Simulation summary

Within rev-vdW-DF2, radium sulphide (#63) is found to have a calculated band gap of 2.2 eV.

Within DD-RSH-CAM with spin-orbit coupling, cesium dichloroiodate (#166) is found to have a calculated band gap of 4.6 eV.